Within HSE06 on r2SCAN geometries, an H atom (neighbours Zn at 1.70 Å (which has 3 O), In at 1.91 Å (5 O); nearest O at 2.50 and 2.69 Å) at interstitial H (charge -1; as H on metal; nearest metals Zn at 1.7 Å, In at 1.9 Å, Zn at 2.5 Å, In at 2.9 Å and Zn at 3.2 Å) in non-crystalline In–Ga–Zn oxide with [In]:[Ga]:[Zn] = 1:1:4 (remark: such values missed their lab check, which had only other elements; a learned potential made the glass; usually not the lowest form at this charge) is found to have a ²H quadrupolar coupling constant (C_Q) of 0.075 MHz and an asymmetry parameter of the nuclear quadrupole interaction of 0.06.